r2SCAN+rVV10 gives ZnInAlTe4 in I-4 an average electron effective mass of 0.41 mₑ.
r2SCAN+U predicts that monoclinic Na₂NiGaO₄ in P2/m, monoclinic has a μ0M of 0.14 T.